C26H20N2O4Se4 (space group C2/c, #15) (on the lattice of C26H20N2O4S4) was studied in DD-PBE0, where its calculated minimum direct band gap equals 2.187 eV. Within HSE06, SrPtF6 (space group Fm-3m) (remark: doubtful) is found to have a CBM effective mass of 1.55 m_e. Within PET-OMat-S (machine-learned potential), VRhCoIr (space group Pmmm, #47) (+1.6% biaxial strain in the (001) plane) is found to have an E(ε) − E(0) of 8.576 meV/atom and a ⟨σ∥⟩ (tension positive) of 6.437 GPa. Na2YLaO4 (space group P2/m, #10) was studied in LDA, where its CBM effective mass equals 0.45 m_e.